DFT results

| compound | symmetry | functional | E_f [eV atom⁻¹] |
|---|---|---|---|
| tetragonal lanthanum copper oxytelluride | P4/nmm | DFT (PBEsol) | -1.94 |